Task: estimate the DFT-HSE06 result for a Si dangling bond (backed by two C and one N) with an added S near the nitrided SiO₂/4H-SiC(112̄0) interface (0.7 Å into the 4H-SiC from interface 2) (remark: one site in one model; the site was built around H, so may be tight; a lower structure may be missing; not checked against measurements).
Answer: passivation reaction energy (negative if exothermic) exchanging atoms with orthorhombic S8 (Fermi level at mid-gap of 4H-SiC) -0.07 eV and passivation reaction energy (negative if exothermic) from H2S, releasing H2 (Fermi level at mid-gap of 4H-SiC) 0.35 eV